Simulation summary

Crystal  Symmetry  Case  Method  Remark  Result  experiment
Ag1 Br3 Pb1  Pm  +2.4% (001) biaxial strain  PBEsol  without LO-TO splitting  highest zone-center phonon frequency 154 cm-1  -
Mg4 S2 Se1 Te2 Zn1  Cm  -  PBEsol+D3(BJ)  -  volume 25.9 Å³/atom  -
YZn2Al  R-3m  on the lattice of YPd2Al  SCAN  -  density of states within about 0.2 eV of the Fermi level 0.399 states/eV per atom; mean Fermi velocity 6.700 10⁵ m/s  -
Al2S3  C2/m  -  vdW-DF-cx  -  computed band gap 1.60 eV  Al2S3 (α, P61): band gap = 4.1 eV (300 K)
TlCdRhCl6  P312  -  r2SCAN  -  computed band gap 1.96 eV  -
quaternary Heusler MnCoNiSn  -  +1% equibiaxial strain in (001), other strain components zero  r2SCAN  -  density of states within about 0.2 eV of the Fermi level 0.221 states/eV per atom; mean Fermi velocity 7.853 10⁵ m/s; spin polarisation near the Fermi level 41.31 %; largest spin moment on one atom 3.902 μB; energy relative to the unstrained cell 2.726 meV/atom; mean in-plane stress, positive in tension 3.206 GPa  -
Cu2CdSiSe4  I-42m  -  PET-OMat-S+D3(BJ) (machine-learned potential)  -  formation energy -0.33 eV/atom  -
Cu4BP  P4/mmm  -  SevenNet-l3i5 (machine-learned potential)  -  shear modulus (Hill average) 48.98 GPa; Young's modulus (Hill average) 132.8 GPa; elastic constant C11 212.3 GPa; elastic constant C12 130.7 GPa; elastic constant C13 124.4 GPa; elastic constant C33 202.1 GPa  -
Pd1 V4 Zn1  P4/mmm  lattice fixed to that of V4NiZn  r2SCAN  without LO-TO splitting  highest zone-center phonon frequency 344 cm-1  -
NiWB2  Pm  -  PBEsol  -  volume 9.2 Å³/atom  -
N2 Zr3  R-3m  -  PBEsol  -  volume 14.2 Å³/atom  -
Al1 Ge1 Se1  R-3m  -  rev-vdW-DF2  -  elastic constant C13 12.54 GPa; elastic constant C33 40.56 GPa; elastic constant C44 8.24 GPa; Poisson's ratio (Hill average) 0.270  -
O4 Rb1 Se1  P-1  -  HISS  without LO-TO splitting  highest zone-center phonon frequency 1052 cm-1  -
KNa2LaI6  R3  +1.5% biaxial strain in the (0001) plane  r2SCAN  without LO-TO splitting  highest zone-center phonon frequency 145 cm-1  -
Mo1 P4 Ta2 Zr1  P3m1  -  LDA  -  density of states within about 0.2 eV of the Fermi level 0.315 states/eV per atom  -
Ge2 S1 Te1  Cm  +0.5% (100) biaxial strain  HSE06  -  volume 24.5 Å³/atom  -